Calculated properties

Within r2SCAN+rVV10, a 3-atom Re cluster on the bare TiC(100) surface (minimum-energy piled-up or vertical arrangement) is found to have a minimum Re–Re distance within the cluster of 2.29 Å, a distance to the nearest surface C atom of 2.04 Å, a cluster net charge from Bader analysis of 0.76 e, a net spin magnetization of the cluster by Hirshfeld partitioning of 0.1 μ_B and a binding energy of the cluster to the surface, relative to the free cluster in the same frozen geometry (positive if bound) of 7.35 eV.

a 2-atom Re cluster on monolayer h-BN (lowest flat-lying form) was studied in r2SCAN+rVV10 (remark: the flat form may be barely stable, or a saddle), where its minimum Re–Re distance within the cluster equals 2.11 Å, its distance to the nearest surface B atom equals 2.30 Å, its cluster net charge from Bader analysis equals 0.36 e, its net spin magnetization of the cluster by Hirshfeld partitioning equals 0.0 μ_B and its binding energy of the cluster to the surface, relative to the free cluster in the same frozen geometry (positive if bound) equals 0.84 eV.